Simulation summary

Formula & Space group & Functional & Remark & Result \\
\hline
indium(II) selenide (InSe) & R3m & PBEsol, with HSE06's band energies & not converged & electron momentum relaxation time 110 fs; μe (best axis, full e–ph matrix elements) 2400 cm²/Vs; electron mobility μe parallel to the basal plane 1200 cm²/Vs; product of the electron mobility and the 3/2 power of the relative DOS effective mass 66 cm²/Vs; electron mobility along [001] (tetragonal) or [0001] (trigonal or hexagonal) 2400 cm²/Vs \\
thallium holmium selenide TlHoSe2 & R-3m & PBEsol, with HSE06's band energies & - & electron momentum relaxation time 10 fs; μe (best axis, full e–ph matrix elements) 22 cm²/Vs; magnitude of the Seebeck coefficient at an electron concentration of 10¹⁸ cm⁻³ in that model 590 μV K⁻¹; m*_DOS (electrons, HSE06 bands) 2.72 m₀; in-plane (basal) mobility of electrons in a uniaxial crystal 22 cm²/Vs; product of the electron mobility and the 3/2 power of the relative DOS effective mass 91 cm²/Vs \\
GeBr4 & P21/c & PBEsol, with HSE06's band energies & not converged & electron momentum relaxation time 12 fs; μe (best axis, full e–ph matrix elements) 18 cm²/Vs; magnitude of the Seebeck coefficient at an electron concentration of 10¹⁸ cm⁻³ in that model 450 μV K⁻¹; m*_DOS (electrons, HSE06 bands) 1.33 m₀; product of the electron mobility and the 3/2 power of the relative DOS effective mass 19 cm²/Vs \\
B2AsP & Pna21 & PBEsol, with HSE06's band energies & - & electron momentum relaxation time 130 fs; μe (best axis, full e–ph matrix elements) 800 cm²/Vs; magnitude of the Seebeck coefficient at an electron concentration of 10¹⁸ cm⁻³ in that model 480 μV K⁻¹; m*_DOS (electrons, HSE06 bands) 1.07 m₀; weighted electron mobility 660 cm²/Vs \\